Simulation summary

Q: What does PET-OMat-S (machine-learned potential) give for monoclinic Ta₅Au (space group C2/m, No. 12)?
A: The cell volume per atom is 18 Å³/atom.

Task: estimate the DFT-LDA result for TaAg2In (space group F-43m).
Answer: ΔEf 0.4 eV per atom

Q: What does GGA-PBEsol give for hexagonal CaZn₂O₃ (space group P6₃mc, No. 186)?
A: The computed bandgap is 1.3 eV.

Q: What does PET-MAD-S 1.6 (machine-learned potential) give for orthorhombic InGa₂Sb₃ (space group Pmm2, No. 25)?
A: The cell volume per atom is 31 Å³/atom.

Q: What does r2SCAN meta-GGA give for orthorhombic PdGa₃ (space group Cmcm, No. 63)?
A: The ΔEf is -0.2 eV per atom.

Q: What does GGA-PBEsol give for rhombohedral Na₂CrSnI₆ (space group R3, No. 146)?
A: The total magnetic moment per atom is 0.4 Bohr magnetons per atom.

Task: estimate the GGA-PBEsol result for orthorhombic YSc₆GaN₈ (space group Cmmm, No. 65).
Answer: Voigt–Reuss–Hill shear modulus 137.3 GPa, E_VRH 336.8 GPa, Poisson's ratio from the Hill-averaged bulk and shear moduli 0.226, longitudinal sound velocity vl (polycrystalline) 8.866 km s⁻¹ and vt (polycrystal) 5.273 km s⁻¹

Task: estimate the r²SCAN+SOC result for Ta7NbPt4 (space group I4mm).
Answer: cell volume per atom 17 Å³/atom

Task: estimate the HSE06 hybrid DFT result for HfRu2P2 (space group I4/mmm).
Answer: computed bandgap 0.0 eV

Task: estimate the HSE06 hybrid DFT result for trigonal MgZn₅S₃Se₃ (space group P3m1, No. 156).
Answer: computed bandgap 2.8 eV

Task: estimate the GGA-PBEsol result for alpha-ThSi2-type lanthanum disilicide.
Answer: near-Fermi-level density of states (DOS, window half-width ≈ 0.2 eV) 0.545 states/eV per atom

Task: estimate the GGA-PBEsol result for hexagonal SrCu₂Al₃ (space group P6/mmm, No. 191).
Answer: computed bandgap 0.0 eV

Q: What does r2SCAN meta-GGA give for Ta3Pd2Zn (space group P4mm)?
A: The crystallographic density Dx is 14.17 g/cc, the average nearest-neighbor distance is 2.766 Å, the lattice constant a is 2.833 Å, the length of lattice vector c is 11.99 Å and the avg. 1NN shell distance (Ta site) is 2.994 Å.

Task: estimate the vdW-DF2 result for tetragonal In₅P₂As₃ (space group I4̄m2, No. 119) (remark: without LO-TO splitting).
Answer: highest Γ-point phonon frequency 272 1/cm

Task: estimate the AM05 result for normal spinel dizinc stannate (on the lattice of Zn2PbO4).
Answer: computed direct gap Eg,dir 0.280 eV

Task: estimate the DFT-LDA result for tetragonal ScSnTe (space group P4/nmm, No. 129) (-1% biaxial strain in the (001) plane) (remark: without LO-TO splitting).
Answer: highest Γ-point phonon frequency 205 1/cm

Q: What does GGA-PBEsol give for monoclinic Ba₂CaB₂S₆ (space group C2/m, No. 12)?
A: The cell volume per atom is 23 Å³/atom.

Task: estimate the GGA-PBEsol result for orthorhombic TiNb₃ (space group Immm, No. 71) (remark: without LO-TO splitting).
Answer: highest Γ-point phonon frequency 222 1/cm

Q: What does r2SCAN meta-GGA give for monoclinic Ir₃Al₅ (space group P2/m, No. 10)?
A: The ⟨d⟩ from the Ir site to its 12 NNs is 2.746 Å.

Task: estimate the MS1 result for triclinic NiSe₆IBr (space group P1, No. 1).
Answer: computed bandgap 0.8 eV

Task: estimate the r²SCAN+D3(BJ)-ATM result for tetragonal NaBaSeF (space group P4/nmm, No. 129).
Answer: lowest q = 0 optical phonon frequency ν_opt (minus sign if imaginary) 66.39 1/cm, mean clamped-ion dielectric constant 3.732 and polarization-averaged long-wavelength refractive index 1.932

Task: estimate the rMS-RPBEl result for tetragonal VAgAl₂ (space group P4/mmm, No. 123).
Answer: near-Fermi-level density of states (DOS, window half-width ≈ 0.2 eV) 0.340 states/eV per atom

Task: estimate the HISS result for tetragonal zinc indium selenide (ZnIn₂Se₄) (space group P4̄2m, No. 111).
Answer: elastic Debye temperature θD 228.9 K

Task: estimate the r2SCAN meta-GGA result for Na2LiNbS4 (space group P-42m) (remark: without LO-TO splitting).
Answer: highest Γ-point phonon frequency 468 1/cm